Compound, Symmetry, System, Method, Remark, Result, experimental value
rock-salt CdO, -, "Pb_{Cd}, 1 out of 16", GGA-PBEsol, -, density of states within about 0.4 eV of the Fermi level 0.038 states/eV per atom, -
monoclinic HfCu2SSe2 (001) surface, C2/m, film thickness 19.9 Å, BEEF-vdW, doubtful: it includes the strain energy of another functional's geometry, surface energy 0.40 J/m², -
rhombohedral Ir2Ta3Zr3, R32, -, PET-OMat-S (machine-learned potential), -, transverse speed of sound in a polycrystal 2.126 km/s; elastic Debye temperature 268.7 K, -
trigonal ordered Ga0.25Al0.75As, P3m1, "Pb_{Al} (site 2 of 3), 1 out of 12", HSE, -, theoretical widest gap near the Fermi level 0.440 eV; theoretical gap between filled and empty levels 0.000 eV, "undoped Ga0.25Al0.75As (alloy, F-43m): band gap 2.0 eV (300 K, indirect, Schottky barrier photoresponse)"
orthorhombic ordered Ga0.375Al0.625As, Pmm2, "V_{As}× (site 5 of 6), 64-atom simulation cell, with respect to the elemental phases", GGA-PBEsol, -, formation energy 3.55 eV, -
monoclinic Ir8Fe3, C2/m, -, HISS, -, density of states within about 0.4 eV of the Fermi level 0.424 states/eV per atom; spin polarisation near the Fermi level 5.63 %; largest spin moment on one atom 3.593 μB, -
orthorhombic CdMg2S2Se, Cmc2_1, -, MACE-MPA-0+D3(BJ) (machine-learned potential), without LO-TO splitting, highest zone-center phonon frequency 337 cm⁻¹, -
skutterudite Ru4LaAs12, -, "Ir_{Ru}, 1 out of 8", r²SCAN, -, density of states within about 0.4 eV of the Fermi level 0.368 states/eV per atom, -
orthorhombic Pd4Sr3Sb4, Pmmm, "Sb_{Pd}× (site 2 of 3), 33-atom simulation cell, with respect to the elemental phases", HSE, doubtful: it includes the strain energy of another functional's geometry, formation energy 2.02 eV, -
tetragonal BiMnNa, P4/nmm, "As_{Bi}, 1 out of 8", GGA-PBEsol, -, substitution energy -0.88 eV, -
orthorhombic ordered Si0.5Ge0.25Sn0.25, Pmm2, "Sb_{Sn} (next to 2 Ge and 2 Sn), 1 out of 8", LDA, -, density of states within about 0.4 eV of the Fermi level 0.176 states/eV per atom, -
monoclinic La6PAs5 (010) surface, C2/m, film thickness 6.5 Å, HSE, -, work function 3.51 eV, -
Al2Zn3Mg2, -, "(010) thin film, thickness t ≈ 10 Å (ordered-cell indices)", GGA-PBEsol, -, work function 4.19 eV, -
hexagonal InHf4C2Sb (11-20) surface, P-6m2, film thickness 5.0 Å, GGA-PBEsol, -, work function 3.85 eV, -
tetragonal SnAuCu, I4/mmm, -, r2SCAN+SOC, -, density of states within about 0.4 eV of the Fermi level 0.289 states/eV per atom, -
Mg2Zn3S4Te, R3m, -, MACE-MPA-0+D3(BJ) (machine-learned potential), -, formation energy -0.91 eV per atom, -
tetragonal In2GeSTe2, I4mm, -, LDA, -, density of states within about 0.2 eV of the Fermi level 0.471 states/eV per atom, -
RbGeO6I, P312, -, MGGAC, -, theoretical smallest direct gap 4.182 eV, -
monoclinic InBa2Te4, P2_1/m, "V_{In}×, 28-atom simulation cell, with respect to the elemental phases", r²SCAN, "doubtful: the k-mesh, or the interpolation on it, may be too coarse", formation energy 3.16 eV, -
monoclinic Ti5Se8, C2/m, "V_{Ti}× (site 2 of 3), supercell of 26 atoms", GGA-PBEsol, -, density of states within about 0.4 eV of the Fermi level 0.494 states/eV per atom, -
TiMoAl2, Imm2, "(100) surface, 12.2 Å film", WC, doubtful: it includes the strain energy of another functional's geometry, surface energy 2.29 J/m², -
monoclinic Fe2ScYCGe2 (010) surface, Cm, film thickness 5.8 Å, MACE-MPA-0 (machine-learned potential), -, surface energy 1.72 J/m², -
tetragonal AlCu2Ta, P4mm, -, AM05, -, density of states within about 0.4 eV of the Fermi level 0.382 states/eV per atom, -
tetragonal Ag2LaSi2, I4/mmm, "Ga_{Si}, 1 out of 10", r²SCAN, -, density of states within about 0.4 eV of the Fermi level 0.275 states/eV per atom, -